Calculated properties

| Compound | System | Theory | DFT-PBEsol W_adh for the interface with Cu(001) [J/m²] | Wetting ratio with the copper (001) surface calculated using the PBEsol functional |
|---|---|---|---|---|
| gamma-titanium aluminide | partner: Cu(001) | PBEsol | 3.66 | 0.997 |